First-principles data

Compound	Space group	Case	Functional	Remark	Result
Pt3Al	I4/mcm	Ta substituting for Pt (site 1 of 2), 1 in 24	rMS-RPBEl	doubtful	substitution energy -0.5 eV
MoCrP<sub>4</sub> (molybdenum chromium phosphide)	#8	-	r2SCAN+rVV10	-	E<sub>f</sub> -0.5 eV per atom